Computed values

Calculations on AlMn [P4/mmm, No. 123] with PBEsol (remark: not the ground state) yield a formation energy of -0.1 eV per atom. As measured, AlMn (phase not stated) has a formation enthalpy of -43.4 kJ/mol.
With HSE06, we obtain for Sr$_{2}$ScO$_{3}$F [P4/nmm, No. 129] a formation energy of -3.4 eV per atom.
With PBEsol, we obtain for Zn4N2Se [Cmcm] a formation energy of 0.0 eV per atom.
Calculations on AuTl [Pnma, No. 62] with r2SCAN yield a formation energy of 0.0 eV per atom.